DFT results

Q: What does rev-vdW-DF2 give for the band of the bend of NH bonded to three Al (12 modes per cell) on AlN(10-10) fully covered with Al–NH2 and N–H groups (one adsorbate per top-layer Al or N) (cell area 0.9 nm²)?
A: The intensity-weighted average harmonic wavenumber is 950 1/cm.

Q: What does r2SCAN+rVV10 give for monoclinic (P21/c) ZrO2 with Se on 1.56% of the anion sites (stress-free, Zr32O63Se cell) (remark: not checked against measurements)?
A: The shortest lattice parameter of the pseudocubic cell is 5.139 angstrom, the intermediate pseudo-cubic cell parameter is 5.262 angstrom and the pseudocubic long-axis length is 5.271 angstrom.

Task: estimate the r2SCAN+rVV10 result for tetragonal (P42/nmc) Hf0.25Zr0.75O2 with uncompensated vacancies on 4.69% of the O sites (stress-free, one quasi-random Zr24Hf8O61 cell) (remark: not checked against measurements).
Answer: bulk modulus K (VRH) 196 GPa and G_VRH 72 GPa

Q: What does ωB97X-D3(BJ) give for gaseous Ti(SH)3⁻ (triplet, anion of: tris(sulfanyl)titanium)?
A: The q_Hirshfeld(Ti) is 0.12 e, the least positive Hirshfeld charge on one sulfanyl ligand is -0.39 e, the most positive Hirshfeld charge on one sulfanyl ligand is -0.36 e, the Hirshfeld spin population on the Ti atom is 1.85, the lowest Hirshfeld spin population on one sulfanyl ligand is 0.04 and the highest Hirshfeld spin population on one sulfanyl ligand is 0.07.